DFT results

According to r²SCAN, Y2AgAuS4 (#6) has an average nearest-neighbor distance around Ag (CN = 5) of 2.698 Å and an average nearest-neighbor distance around Au (CN = 5) of 2.712 Å.

At the PBEsol level, ZnAgIn2Al6 (#38) shows an average nearest-neighbor distance around Ag (CN = 5) of 2.611 Å.